Simulation summary

Calculations on Mo2Ru4AgAl (R-3m) with DFT-PBEsol yield a DOS near E_F (about ±0.2 eV) of 0.347 states/eV per atom, a G_H of 87.52 GPa, an E_Hill of 236.6 GPa, an elastic stiffness c11 of 400.2 GPa, an elastic stiffness c12 of 225.1 GPa and an elastic stiffness c13 of 182.4 GPa. With DFT-PBEsol, we obtain for Ca3SrO4 (Cmmm) (remark: doubtful) an electron band mass of 0.55 m₀.